Q: What does r²SCAN+SOC give for negative charge carriers (e⁻) in KAg2SbS4 [No. 121] (remark: The undoped crystal's own electrons and holes change the coefficient by 10 μV/K or more up to 10¹⁸ per cm³ at 900 K, and the second set's often at heavier doping and lower temperature too. Those values hang on the gap, and on giving electrons and holes the same relaxation time. r2SCAN usually makes a gap too narrow. HSE06 gives these bands a gap of 1.28 eV)?
A: The Seebeck coefficient at 600 K (doping 1e+18 per cm³) is -415 μV/K, the Seebeck coefficient at 600 K (doping 1e+19 per cm³) is -226 μV/K and the Seebeck coefficient at 600 K (doping 1e+20 per cm³) is -79 μV/K.

Task: estimate the HSE06+SOC result for negative charge carriers (e⁻) in Nb2NiRuSn2 [No. 122].
Answer: Seebeck coefficient at 600 K (doping 1e+18 per cm³) -525 μV/K, Seebeck coefficient at 600 K (doping 1e+19 per cm³) -391 μV/K, Seebeck coefficient at 600 K (doping 1e+20 per cm³) -204 μV/K and Seebeck coefficient at 600 K (doping 1e+21 per cm³) -69 μV/K